First-principles data

Calculations on the reaction Mo((CH3)3CN)2(N(CH3)2)2* → Mo((CH3)3CN)2(CH3NCH2)(N(CH3)2)* + H* on Mo(321) precovered with 7.8 H per nm² (1.67 nm² cell) with RPBE//rev-vdW-DF2 yield an E_a,app (from the gas-phase reactant) of 1.06 eV.
With DD-PBE0, we obtain for interstitial H in amorphous Sn-Zn oxide (Sn:Zn = 1:2) (mean over samples) (remark: a learned potential made the glass; the activation energy is too high, to judge by measurements on In-Ga-Zn oxides) a long-range diffusion barrier relative to the most stable site, q = +1 of 1.27 eV.
With r2SCAN on r2SCAN+rVV10 geometries, we obtain for a Si atom (in SiH3; bonded to 3 H, and to O of the surface) of the adsorbed product of the step O-H* + SiH3(NiPr2) → O-SiH3* + HNiPr2 on OH-terminated 4H-SiC(0001) (one OH per surface Si atom) (surface coverage 1.02 nm⁻²) (remark: an idealized termination; the product may have lower forms) a Bader atomic charge q(Si) in the electronic ground state of 2.80 e, a Bader charge on core-ionised Si, counting the hole's positive charge of 2.23 e and an adsorbate Bader electron gain in the core-hole state (overstates charge transfer) of 0.26.
With r2SCAN+rVV10//rev-vdW-DF2, we obtain for the reaction Rh(acac)(CO)2* + O* → Rh(CO)2* + CH3C(O)2CHC(CH3)O* on Rh(100) (acac: acetylacetonate) (remark: the same calculation in rev-vdW-DF2 missed its lab check; only an estimate, as no saddle converged) a barrier height from the separately adsorbed reactants of 2.79 eV.
With r2SCAN on HSE06 geometries, we obtain for C substituting for Al next to Ca substituting for Al in sapphire (alumina) (charge -3, spin 1/2, about C1 symmetry, nucleus: O with 1 C at 1.46 Å and 3 Al at 1.88 to 2.07 Å, 1.46 Å from the atom with the most spin) a quadrupolar coupling constant χ of oxygen-17 of -6.20 MHz and a spin density integrated over the atom's Voronoi cell of 0.053 electrons.
With ωB97M-V/SMD//B3LYP-D4, we obtain for the aqueous-phase scission of the Si-C linkage by HF with H3O⁺ in the Si(OH)F2-CH3 cluster representing a low-κ organosilicate dielectric (with 3 extra water molecules treated explicitly, 1 mol L⁻¹ preassembled etchant, via an associative pathway) (remark: this method missed its lab check; the change with temperature is unreliable) a ΔG‡(80 °C, largest rise from reactants or any earlier minimum) of 160.2 kJ mol⁻¹ and a log10 of the reaction rate per bond in 1/s from the Eyring equation at 80 °C with the preassociated etchant complex at 1 M of -10.8.
With r2SCAN on r2SCAN+rVV10 geometries, we obtain for the reaction Hf-N + H2 → Hf-H + H-N of one molecule with one Hf-N bond in glassy Hf2Si2O5N2 (attack at the Hf of one HfO5N3 unit, 2.41 Å bond taken as typical, leaving N attached to 2 Si and 2 Hf at 90°, 97° and 129° to this bond) (remark: not checked against measurements; a learned potential made the glass; the search is unsure in glasses with a metal) an energy of the pre-reaction complex relative to the gas-phase molecule and the bare glass of 0.57 eV.
With rev-vdW-DF2, we obtain for subsurface H_i beneath Si/Ti-terminated Ti5Si3(0001) (most favorable subsurface site in the top 2.15 Å for the most weakly adsorbed atom at a coverage of 10.4 H atoms per nm² (5 per supercell), the rest left on the surface) a frozen-host frequency of the lowest-lying of the three vibrational modes of the hydrogen atom of 702 cm-1, a second lowest of the three H normal-mode frequencies in a rigid host of 770 cm-1 and a highest of the three H normal-mode frequencies in a rigid host of 904 cm-1.
Calculations on N on O's site next to S on O's site in alpha-quartz SiO2 (space group P3221) (in its lowest form at each charge) with r²SCAN (remark: not checked against measurements) yield a trace of the relaxation volume tensor for q = -1, E_F at the VBM of 24.7 Å^3, a ΔV_rel (q = -1, E_F = E_C) of 9.8 Å^3, a ∂E^f/∂ε_biax, (001) plane, tensile ε > 0, q = -1, E_F = VBM of -116 meV/%, a dE_f/dε for uniaxial stress ∥ [100] (ε > 0 in tension, q = -1, E_F = E_VBM, min. over orientations) of -75 meV/% and a strain coefficient of the formation energy (tension positive) for uniaxial loading along [100] with free lateral relaxation, most positive over orientations, charge -1, Fermi level at E_V of -26 meV/%.
Calculations on interstitial W in zinc-blende GaAs (space group F-43m) (net spin 3 μB at charge +3 and 2 μB at charge +2) with r²SCAN (remark: one charge would lose its carrier to a band; such barriers missed their lab check, and real ones can be far lower) yield a nonradiative electron capture barrier in the Marcus approximation, charge state +3 before capture of 1.57 eV, a classical hole capture barrier at charge +2 from the configuration coordinate diagram of 0.15 eV and a hole capture barrier from Marcus theory (initial charge state +2) of 0.15 eV.
With HSE06 ΔSCF on r2SCAN geometries, we obtain for a Ga atom (neighbours O at 1.85, 1.87, 2.15 and 2.16 Å; H at 1.58 Å; nearest metal In at 3.29 Å; 1.58 Å from the defect) at an O vacancy holding two H (charge +2; as one H on metal and a hydroxyl; the missing O was bonded to 2 In and 2 Ga; nearest metals Ga at 1.9 Å, Ga at 2.4 Å, In at 2.5 Å, In at 3.0 Å and In at 3.4 Å) in amorphous phase of In-Ga-Zn-O with 2:3:1 cation stoichiometry (remark: not checked against measurements; a learned potential made the glass; without the cell's charged background, about 0.2 eV higher per unit of positive charge) a core-electron binding energy shift ΔCEBE of Ga 2p from the Ga mean in the defect-free film of 0.14 eV.
Calculations on the reaction 2 Ni(iPr-amd)2(g) + 6 Al(CH3)2Cl(g) → Ni2Al3(s) + 3 Al(CH3)Cl2(g) + 2 HiPr-amd(g) + 2 CH3CHCH2(g) + 2 CH3CCH(g) + 2 CH3CN(g) + 7/2 C2H2(g) + 2 HCN(g) + 12 H2(g) (HiPr-amd: N,N'-diisopropylacetamidine, iPr-amd: N,N'-diisopropylacetamidinate) with optB88-vdW//rev-vdW-DF2 (remark: this method missed its lab check, putting depositions too far uphill) yield an E_elec(products) − E_elec(reactants) of 19.21 eV, a free energy of reaction, ΔG_r, at 200 °C and a partial pressure of 1 bar for each gas of 2.91 eV, a free energy of reaction, ΔG_r, at 300 °C and a partial pressure of 1 bar for each gas of 0.15 eV and a free energy of reaction, ΔG_r, at 400 °C and a partial pressure of 1 bar for each gas of -2.64 eV.
Calculations on wurtzite ZnO with Be on 25% of the cation sites ((0001) film at -1% biaxial strain, one quasi-random Zn36Be12O48 cell, uniform polarization reversal through the layered hexagonal structure) with PBEsol (remark: not checked against measurements) yield a transition-state energy for polarization switching, relative to the initial polar state of 257.2 meV per formula unit, an energy of the switched state referenced to the as-built state, dopants staying on the same sites of -3.0 meV per formula unit and a switched charge density along c divided by two (P_s) of 96.8 μC/cm2.
With LAK on r2SCAN geometries, we obtain for substitutionally Ce-doped MgZnO2 (Pmc21, 12.5% of Zn sites, 2.6×10²¹ cm⁻³) (ordered alloy, periodic dopants in charge state q = 0, undoped lattice parameters from r2SCAN, w/o SOC) (remark: not checked against measurements; the mass is rough, as the band is strongly mixed) a Fermi velocity relative to that of the undoped band, corrected for supercell zone folding of 0.82.
Calculations on O-deficient site (V_O) with added N close to the a-ZrO2/a-Al2O3 interface (z = 0.1 Å into amorphous Al2O3, with z = 0 at interface 1) with TASK (remark: one site in one model; the defect moves or rebonds away from this site; an unsure charge correction; its depth differs with its charge; the same calculation in HSE06 missed its lab check) yield a Fermi level above the amorphous ZrO2 VBM at which charge states +5 and +1 have equal formation energy of 1.12 eV.
Calculations on a Ga atom (bonded to 5 O; 3.38 Å from the defect) at an O vacancy with one H 2.9 Å away (charge -1; as H on metal; the missing O was bonded to 2 In, 1 Ga and 1 Zn; the metals nearest to the vacant site are Ga at 1.4 Å, In at 2.0 Å, In at 2.2 Å, Zn at 2.4 Å and Ga at 3.2 Å) in amorphous phase of In-Ga-Zn-O with 3:1:1 cation stoichiometry with HSE06 on r2SCAN geometries (remark: such values missed their lab check; a learned potential made the glass; the structure isn't a minimum in HSE06; it may ionize in a larger cell; metals trap two of the electrons, and in HSE06 such forms are almost never as stable as charge +1) yield a nuclear quadrupole coupling constant C_Q of ⁷¹Ga of -10.5 MHz.